DFT results

According to r2SCAN+rVV10, C22H13IO2 (space group P-1) has an E_form of -0.03 eV/atom.

At the r2SCAN+rVV10 level, Cs3Sn4Cl12 (space group No. 229) shows an E_form of -1.59 eV/atom.